First-principles data

[HSE] InGa3Al4As8 (C2), at 1.5 GPa: calculated direct band gap = 1.743 eV, harmonic mean of the directional hole effective masses = 0.209 m_0
[B3LYP] Ga₄Al₃As₇ (R3) (remark: doubtful: the result may owe much to the strain of another method's geometry): calculated direct band gap = 2.262 eV
[GW (G0W0@PBE)] InAl5N6 (P3m1): calculated direct band gap = 2.704 eV
[GGA-PBEsol] SrScAgTe3 (Cmcm): calculated direct band gap = 0.456 eV